Computed values

[r2SCAN] Y5CuGa4 [P4/mmm, No. 123]: atomic volume = 22.3 Å3/atom
[HSE06] CsAg3Te2 [C2/m, No. 12]: compression modulus = 9 GPa
[HSE06] NiBi2PtO6 [R3], neutral O vacancy (2-fold site), 30-atom cell, from the pure elements: E_form = 2.23 eV
[LDA] ScCuOS [P4/nmm], (101) surface, 13.2 Å film: specific surface energy = 0.74 J m⁻²